With transition-state theory on rev-vdW-DF2//r2SCAN+rVV10, we obtain for HfCl4 adsorbed on a full inhibitor layer of (dimethylamino)trimethylsilane (bound by SiMe3(NMe2) + H* → SiC3H9* + C2H7N; 3.0 per nm²), less one molecule per cell, on hydroxylated m-ZrO₂(-111) surface (4.5 bridging OH/nm²) (1.33 nm² cell) (remark: not checked against measurements; with estimated vibrations) an Arrhenius activation energy of molecular desorption at 250 °C of 1.61 eV, a common logarithm of k_des in s⁻¹ for the molecularly adsorbed species leaving intact at 150 °C of -2.0, a common logarithm of k_des in s⁻¹ for the molecularly adsorbed species leaving intact at 250 °C of 1.7 and a common logarithm of k_des in s⁻¹ for the molecularly adsorbed species leaving intact at 350 °C of 4.2.
Calculations on AlFI(a) → AlF(a) + I(a) on the Al-terminated (110) face of Al₃Ti with harmonic transition-state theory on optB88-vdW//rev-vdW-DF2 (remark: the same calculation in rev-vdW-DF2 missed its lab check on barriers) yield a log10 k_fwd (s⁻¹) at 200 °C of 10.4, a log10 k_fwd (s⁻¹) at 300 °C of 10.8, a log10 k_fwd (s⁻¹) at 400 °C of 11.2 and a 300 °C reverse rate constant per site at unit coverages, log10(k/s⁻¹) of 12.6.